Calculated properties

## c-boron nitride, H_i, charge 0, spin 1/2, about C3v symmetry, nucleus: B with 4 N at 1.52 to 1.57 Å, 3.04 Å from the atom with the most spin, mean of 3 alike
DD-PBE0 on HSE06 geometries results
isotropic hyperfine parameter a for ¹¹B: -4.03 MHz
dipolar hyperfine coupling T of ¹¹B (A∥ = a_iso + 2T): 1.05 MHz
nuclear quadrupole coupling constant of ¹¹B: 0.25 MHz
local spin population from Voronoi analysis: 0.001 electrons